Formula & Symmetry & System & Theory & Electron affinity [eV] & experimental value \\
\hline
α-BaZr(PO$_{4}$)$_{2}$ & - & (100) surface plane, O-terminated, with O and P beneath, from the bulk band edges & DFT-HSE06 & 4.32 & - \\
GaMo$_{4}$Te$_{4}$Se$_{4}$ & F-43m & (311) surface plane, Mo-terminated, with 2 Se and Mo beneath, from the bulk band edges & DFT-r2SCAN & 3.92 & - \\
ramsdellite TiO2 & Pnma & (001) surface, ending in O over O and Ti, from the bulk band edges & DFT-HSE06 & 4.45 & TiO2 (phase not stated): electron affinity = 3.9 eV \\
ZrVO4 & C2/m & (001) surface, ending in O over O and ZrV, from the bulk band edges & DFT-HSE06 & 4.46 & - \\
Rb2TiSi3O9 & P63/m & (10-10) surface, ending in half a plane of O over O, from the bulk band edges & DFT-HSE06 & 2.15 & - \\
MgSn$_{5}$Te$_{6}$ & C2/m & (10-1) surface plane, Te-terminated, with MgSn$_{5}$Te$_{4}$ beneath, from the bulk band edges & DFT-HSE06 & 3.67 & - \\
Ba$_{2}$Cu$_{3}$VS$_{6}$ & C2/c & (110) surface plane, S-terminated, with S and Ba beneath, from the bulk band edges & DFT-r2SCAN & 4.06 & - \\
Rb$_{3}$Au$_{3}$Sb$_{2}$ & R-3m & (01-12) surface plane, terminated by half a layer of RbAu, with Rb beneath, from the bulk band edges & DFT-HSE06 & 1.37 & - \\